{"compound": "TaFePd6", "space_group": "P4/mmm", "method": "DFT-r2SCAN", "cell volume per atom [Å3/atom]": 14.8}
{"compound": "SrNi3", "space_group": "P6_3/mmc", "method": "DFT-r2SCAN", "cell volume per atom [Å3/atom]": 18.0}
{"compound": "Sc5As2", "space_group": "C2/c", "method": "DFT-r2SCAN", "cell volume per atom [Å3/atom]": 21.4}
{"compound": "ruarsite (RuAsS)", "space_group": "P2_1/c", "method": "r²SCAN+rVV10", "cell volume per atom [Å3/atom]": 16.1}